Task: estimate the r2SCAN meta-GGA result for PdAu (space group Pmma).
Answer: distance between the nearest palladium and gold atoms 2.80 Å

Q: What does r2SCAN+rVV10 give for ErOCl (space group R-3m)?
A: The hole effective mass m_h* in the (001) plane is 3.4 m0 and the effective hole mass along the crystallographic c axis is 1.7 m0.

Task: estimate the r2SCAN meta-GGA result for Mn3Pd12Pt (space group P4/mmm).
Answer: magnitude of the Mn spin magnetic moment with spin-orbit coupling 4.18 μB, magnitude of the Pd spin magnetic moment with spin-orbit coupling 0.23 μB, magnitude of the Pt spin magnetic moment with spin-orbit coupling 0.14 μB and total spin moment M_spin with spin–orbit coupling (SOC) 15.48 μB per formula unit

Task: estimate the r2SCAN+rVV10 result for SrErCuTe3 (space group Cmcm).
Answer: average volume per atom 28.9 Å³ per atom

Q: What does r2SCAN meta-GGA give for NiPd2S2 (space group Ibam)?
A: The unscreened plasma frequency is 3.30 eV, the Fermi velocity v_F (rms) is 3.07 ×10⁵ m/s, the resistivity–mean free path product (ρλ) is 14.9 ×10⁻¹⁶ Ω m², the minimum plasma frequency is 3.07 eV, the ω_p,max is 3.47 eV and the figure of merit ρλ along the optimal transport axis is 12.9 ×10⁻¹⁶ Ω m².

Task: estimate the r2SCAN meta-GGA result for BaRhAs2 (space group Cmcm).
Answer: density 7.08 g/cm^3

Task: estimate the r2SCAN+rVV10 result for Cu2GeTe2Se (space group Imm2).
Answer: calculated energy band gap 0.00 eV

Task: estimate the r2SCAN meta-GGA result for CoIrPd (space group I4mm).
Answer: average volume per atom 13.6 Å³ per atom

Task: estimate the r2SCAN meta-GGA result for W5NiIr4 (space group P4/mmm).
Answer: bulk modulus 342 GPa

Q: What does r2SCAN meta-GGA give for Zr3N (space group Cmme)?
A: The average volume per atom is 18.1 Å³ per atom.

Q: What does r2SCAN+U shifted to the HSE06 gap give for MgTi14O25 (space group C2/c)?
A: The static index of refraction (electronic only) is 2.45, the high-frequency dielectric constant ε_∞ is 6.03, the refractive index at 589 nm is 2.01, the Δn(λ → ∞) is 0.164, the birefringence at 589 nm is 0.557 and the photon energy at which the direct absorption coefficient reaches 1 μm⁻¹ is 1.16 eV.

Q: What does r2SCAN meta-GGA give for Pd2CuAl3 (space group P4/mmm)?
A: The unscreened plasma frequency is 7.00 eV, the Fermi velocity v_F (rms) is 10.1 ×10⁵ m/s, the resistivity–mean free path product (ρλ) is 10.5 ×10⁻¹⁶ Ω m², the minimum plasma frequency is 6.06 eV, the ω_p,max is 7.42 eV and the figure of merit ρλ along the optimal transport axis is 9.56 ×10⁻¹⁶ Ω m².

Task: estimate the r2SCAN+U result for Bi2NiAlO6 (space group R3).
Answer: effective mass of electrons in the (001) plane 3.5 m0 and conduction-band effective mass along c 3.8 m0

Q: What does r2SCAN meta-GGA give for Sr3Ir2As4 (space group C2/m)?
A: The average Bader volume per Sr atom is 19.1 Å^3, the average Bader volume per Ir atom is 23.2 Å^3 and the average Bader volume per As atom is 27.5 Å^3.

Task: estimate the r2SCAN meta-GGA result for TbPdGe2 (space group Immm).
Answer: ε″ (interband, 0.5 eV) 47, ε″ (interband, 0.75 eV) 31, ε″ (interband, 1 eV) 21, ε″ (interband, 1.25 eV) 25, ε″ (interband, 1.5 eV) 24 and ε″ (interband, 2 eV) 20

Q: What does r2SCAN meta-GGA give for LaZrZn4 (space group P6/mmm)?
A: The unscreened plasma frequency is 3.17 eV, the Fermi velocity v_F (rms) is 3.82 ×10⁵ m/s, the resistivity–mean free path product (ρλ) is 20.4 ×10⁻¹⁶ Ω m², the minimum plasma frequency is 1.23 eV, the ω_p,max is 3.79 eV and the figure of merit ρλ along the optimal transport axis is 14.6 ×10⁻¹⁶ Ω m².

Task: estimate the r2SCAN+SOC result for BaAgRhF6 (space group P312).
Answer: electronic band gap at the r2SCAN+SOC level 2.52 eV

Q: What does r2SCAN meta-GGA give for Ca2RhPdZn (space group Imm2)?
A: The average volume per atom is 20.6 Å³ per atom.

Q: What does r2SCAN+rVV10 give for C17H8AgF3N2O3S (space group P-1)?
A: The energy above the ground-state hull is 387 meV/atom, the cohesive energy E_c is 5.26 eV per atom and the density is 1.98 g/cm^3.

Q: What does r2SCAN meta-GGA give for ordered Ba0.5Ca0.5AuSn (space group P-3m1)?
A: The number of electrons in occupied 5p states per Ba atom is 6.0, the normalized first moment of the occupied Ba 5p projected density of states about E_F is -13.93 eV, the number of electrons in occupied 5d states per Au atom is 9.7, the normalized first moment of the occupied Au 5d projected density of states about E_F is -4.72 eV, the number of electrons in occupied 5s states per Sn atom is 1.7 and the normalized first moment of the occupied Sn 5s projected density of states about E_F is -7.38 eV.

Q: What does r2SCAN meta-GGA give for Ag4Zn5Ga (space group P4/mmm)?
A: The average volume per atom is 15.7 Å³ per atom.

Q: What does r2SCAN+rVV10 give for FrAuI3 (space group I4/mmm)?
A: The ⟨q_Bader⟩(Fr) is 0.85 e, the ⟨q_Bader⟩(Au) is 0.06 e and the ⟨q_Bader⟩(I) is -0.30 e.

Q: What does r2SCAN meta-GGA give for Rb5Hf2F13 (space group C2/m)?
A: The distance between the nearest hafnium and fluorine atoms is 2.04 Å and the distance between the nearest rubidium and fluorine atoms is 2.69 Å.

Task: estimate the r2SCAN meta-GGA result for PdAg2S (space group Cmcm).
Answer: worst-axis ρ_0λ 169 ×10⁻¹⁶ Ω m²

Q: What does r2SCAN meta-GGA give for Na2GdTbO4 (space group I-4m2)?
A: The formation energy is -3.00 eV per atom.

Q: What does r2SCAN meta-GGA give for TiMnCo2Ir2In2 (space group P-4m2)?
A: The calculated electronic band gap E_g with SOC included is 0.00 eV.

Task: estimate the r2SCAN meta-GGA result for Sr3Ni4Zn4 (space group I-43m).
Answer: bulk modulus 68 GPa

Q: What does r2SCAN meta-GGA give for Li2CrVSe4 (space group P2/m)?
A: The site-resolved magnetic moment (Cr) is 2.97 μB and the site-resolved magnetic moment (V) is 1.88 μB.

Task: estimate the r2SCAN meta-GGA result for Au8Ga2Sn (space group C2/m).
Answer: reflectivity (450 nm) 67 %, reflectivity (550 nm) 75 %, reflectivity (633 nm) 77 % and reflectivity (650 nm) 77 %

Task: estimate the HSE06 hybrid DFT result for TlAuThTe3 (space group Cmcm).
Answer: calculated smallest direct gap 1.54 eV, calculated electronic band gap E_g with SOC included 1.37 eV and calculated E_g^dir (with SOC) 1.44 eV

Task: estimate the HSE06 hybrid DFT result for Mg2IrSb (space group P63/mmc).
Answer: calculated energy band gap 0.00 eV

Task: estimate the r2SCAN+rVV10 result for C14H10N2O (space group P-1).
Answer: second-order elastic constant C45 -1.2 GPa, second-order elastic constant C46 -2.2 GPa and second-order elastic constant C56 3.0 GPa